Compound, System, Method, Remark, "Transition-state destabilization relative to the clean surface, both energies referenced to the gas (positive = less stable) [eV]"
reaction Ru(C2H5)Cp(CO)2* + O* → Ru(C2H5)(CO)2* + cyclo[CH(O)CHCHCHCH]* on Ru(0001) precovered with 5.0 O per nm², slab cell with a surface area of 1.59 nm², r2SCAN+rVV10//rev-vdW-DF2, "the same calculation in rev-vdW-DF2 missed its lab check on clean surfaces' barriers; the barrier may be too high, as the path starts above the reactants' lowest state; only an estimate, as no saddle converged; the clean surface's cell may differ in width; the clean surface's value is doubtful", 1.37
reaction Ir(EtCp)(cod)* → Ir(cyclo[C(CHCH3)CHCHCHCH])(cod)* + H* on Ir(211) precovered with 7.7 O per nm², "1.82 nm² cell, cod: 1,5-cyclooctadiene", r2SCAN+rVV10//rev-vdW-DF2, the same calculation in rev-vdW-DF2 missed its lab check on clean surfaces' barriers; the clean surface was searched harder than the layer; it binds differently on the clean surface, 3.06
Rh(CH2CHCH2)3* dissociation to Rh(CH2CHCH2)2(CH2CHCH)* + H* on O/Rh(211) with 7.9 O atoms/nm², slab cell with a surface area of 1.78 nm², rev-vdW-DF2, this method missed its lab check on clean surfaces' barriers; it binds differently on the clean surface, 2.24
surface reaction N2H4(ads) → 2 NH2(ads) on Mo(321) with (CH3)3CN preadsorbed at a coverage of 3.0 nm⁻², slab cell with a surface area of 1.67 nm², rev-vdW-DF2, "this method missed its lab check on clean surfaces' barriers; the layer has a lower arrangement that the search missed; the layer rearranges into a higher form than its reference, and a lower one may exist; the search may have missed a lower arrangement of the layer; the clean surface's cell may differ in width", 0.33